Simulation summary

* a Ga dangling bond (backed by three N) with added CH3 near the interface of Si3N4 on the polar faces of GaN, 0.6 Å into the GaN from interface 1, the Ga face, (0001), of GaN against Si3N4: r2SCAN (remark: one site in one model; shallow levels aren't counted; a lower structure may be missing; the carrier is trapped on other atoms nearby; its depth differs with its charge) energetically favoured charge state with EF at the top of the GaN valence band 1 e, charge state with the lowest formation energy for EF at the CBM of GaN 0.00 e
* V_O + H near the Al2O3/GaN(0001) interface, amorphous Al2O3 on GaN(0001) (Ga face), interface no. 1, 2.7 Å from the interface into the Al2O3: r2SCAN (remark: one site in one model; shallow levels aren't counted; the passivant doesn't stay bonded at the defect; includes a wider rearrangement of the stack; its depth differs with its charge) energetically favoured charge state with EF at the top of the GaN valence band 3 e, charge state with the lowest formation energy for EF at the CBM of GaN 1 e
* nitrogen vacancy near the HfO2/GaN(0001) interface, 1.5 Å deep in GaN, interface 1, Ga-face (0001) GaN/HfO2: TASK (remark: one site in one model; shallow levels aren't counted; the defect moves or rebonds away from this site; includes a wider rearrangement of the stack) energetically favoured charge state with EF at the top of the GaN valence band 3 e, charge state with the lowest formation energy for EF at the CBM of GaN 1 e